We ran ωB97X-D3(BJ) on gaseous CaH (name: calcium monohydride) and found that its net atomic charge of calcium in the Hirshfeld scheme is 0.34 e, its net atomic charge of hydrogen in the Hirshfeld scheme is -0.34 e, its Hirshfeld Nα − Nβ for the Ca atom is 0.94 and its Hirshfeld Nα − Nβ for the H atom is 0.06.